Calculated properties

## beta-Si₃N₄ [P6₃/m], neutral N vacancy defect (Vac_N) (site 2 of 2), cell size N_atoms = 28
PW91 results
net spin moment of the cell: 1 μB
largest spin moment on one atom: 0.203 μB